DFT results

PCl5 (phosphorus pentachloride) (P21/c) was studied in optB88-vdW, where its CBM effective mass equals 1.36 m0.
Within mBJ, AgAlSSe (Cc) is found to have a CBM effective mass of 0.25 m0.
Sn2HfZrO6 (P4/mmm) was studied in LAK (remark: doubtful), where its CBM effective mass equals 0.28 m0.
P2Se5 (Fdd2) was studied in PBEsol, where its CBM effective mass equals 0.50 m0.
Within WC, o-hafnia (Pca21) (+1.6% biaxial strain in the (010) plane) (remark: doubtful) is found to have a CBM effective mass of 1.71 m0.
wurtzite GaP (P63mc) (+1.5% uniaxial strain along [1-100]) was studied in PW91, where its CBM effective mass equals 0.18 m0. In the lab, GaP (F-43m) shows an electron mass of 0.25 m_e (n-type, cyclotron mass, B along [100], pulsed-field cyclotron resonance).
Within PBEsol, Mg2SnSiN4 (I-4) is found to have a CBM effective mass of 0.26 m0.
Within LDA, TlLi3H8N4 (I-4) is found to have a CBM effective mass of 1.24 m0.
Within PBEsol, LiBGeO4 (I-4) (-1.2% biaxial strain in the (001) plane) is found to have a CBM effective mass of 0.58 m0.
Within PW91, PbCdS2 (R3m) (at 2 GPa) is found to have a CBM effective mass of 0.69 m0.
ScNbO4 (scandium niobate) (P-4m2) was studied in PBE (remark: doubtful), where its CBM effective mass equals 0.64 m0.
CaSnHf2O6 (Amm2) was studied in PBE, where its CBM effective mass equals 0.76 m0.
Within PBEsol, cubic aluminum arsenide (-0.5% biaxial strain in the (001) plane) (remark: doubtful) is found to have a CBM effective mass of 0.31 m0. Experiment gives unstrained AlAs (F-43m) an electron mass of 0.71 m_e (low temperature).
Pb5S2SeTe2 (I4mm) was studied in optB88-vdW, where its CBM effective mass equals 0.95 m0.
Within PBEsol, alpha-Ga4GeO8 (C2/m) is found to have a CBM effective mass of 0.26 m0.
Ga3AlAs3Sb (Cm) (+1.6% uniaxial strain along [001], other dimensions held) was studied in PBEsol (remark: doubtful: the gap is so narrow that the bands may be inverted), where its CBM effective mass equals 0.03 m0.
Within RPBE, BaSrBi4O12 (P2/m) is found to have a CBM effective mass of 0.44 m0.
HfSiO4 (Cmmm) (+1.5% shear strain between [010] and [100]) was studied in PBEsol, where its CBM effective mass equals 0.52 m0.
Within PBE, KBiTi2O6 (Fm-3m) (at 4 GPa) is found to have a CBM effective mass of 0.29 m0.
ordered SnS1.25Se0.75 (Cm) (+3% uniaxial strain along [010], other dimensions held) was studied in PBE+D3(BJ), where its CBM effective mass equals 0.36 m0.
ferroelectric LiTaO3 (R3c) (+2.4% biaxial strain in the (0001) plane) was studied in PBE (remark: doubtful), where its CBM effective mass equals 1.01 m0.
Within PBEsol, MgZnTe2 (Cm) is found to have a CBM effective mass of 0.13 m0.
Within mBJ, Ge2CO2 (I-4m2) is found to have a CBM effective mass of 0.37 m0.
Within LDA+U, TiO2 (titanium dioxide) (P3221) (on the lattice of GeO2) (remark: doubtful) is found to have a CBM effective mass of 2.25 m0. In experiments on unstrained TiO2 (anatase, I41/amd), the electron mass is 1 m_e (smallest effective mass, slightly oxygen-deficient).
Y2In3BN6 (Cm) was studied in PBE, where its CBM effective mass equals 0.16 m0.
Within PBE, K2PbSnCl6 (P4/mmm) is found to have a CBM effective mass of 0.24 m0.
Within optB88-vdW, LuGa2AlSe6 (R3) is found to have a CBM effective mass of 0.08 m0.
Zn3SSe2 (Cmc21) (-1.5% biaxial strain in the (100) plane) was studied in PBEsol, where its CBM effective mass equals 0.12 m0.
Within mBJ, ScGaAl6N8 (C2/m) is found to have a CBM effective mass of 0.80 m0.
Ba2ZrTiO6 (P4/mmm) was studied in PBEsol, where its CBM effective mass equals 0.68 m0.
BaCaTi2O6 (P4/mmm) (on the lattice of BaSrTi2O6) was studied in LDA, where its CBM effective mass equals 0.56 m0.
An atomically thin sheet of HfSSe was studied in r2SCAN, where its CBM effective mass equals 0.42 m0.